DFT (r2SCAN) predicts that La6C2NF3 (space group C2/m, No. 12) has a states at the Fermi level of 0.36 per eV per atom. DFT (r2SCAN) gives Y6Co2Pt (space group Immm, No. 71) a resistivity times mean free path along worst axis of 62.0 ×10⁻¹⁶ Ω m² and a spin polarisation of current of 7 %. r²SCAN+rVV10 predicts that (H3O)2C2O2N8 (space group C2/m, No. 12) has an electrons per atom (filled shells, C 2p) of 2.1, a band centre from the valence band top (filled shells, C 2p) of -5.81 eV, an electrons per atom (filled shells, H 1s) of 0.4, a band centre from the valence band top (filled shells, H 1s) of -8.93 eV, an electrons per atom (filled shells, O 2p) of 4.8 and a band centre from the valence band top (filled shells, O 2p) of -4.75 eV. DFT (r2SCAN) gives VRh5Pt6 (space group Immm, No. 71) an electrons per atom (filled shells, V 3d) of 3.7, a band centre from the Fermi level (filled shells, V 3d) of -2.54 eV, an electrons per atom (filled shells, Rh 4d) of 8.2, a band centre from the Fermi level (filled shells, Rh 4d) of -2.76 eV, an electrons per atom (filled shells, Pt 5d) of 8.8 and a band centre from the Fermi level (filled shells, Pt 5d) of -3.99 eV. DFT (r2SCAN) predicts that YMg3Ni8 (space group R3m, No. 160) has an interband ε2 (3 eV) of 9.1 and an interband ε2 (5 eV) of 6.7. r²SCAN+rVV10 gives KAuUTe3 (space group Cmcm, No. 63) a distance to the next valence band of its spin of 0.00 eV. r²SCAN+rVV10 predicts that C12H10CrO6 (space group P21, No. 4) has a distance to the next valence band of 0.00 eV. DFT (r2SCAN) gives Ag6TeF12 (space group R-3, No. 148) a site moments (Ag) of 0.21 μB.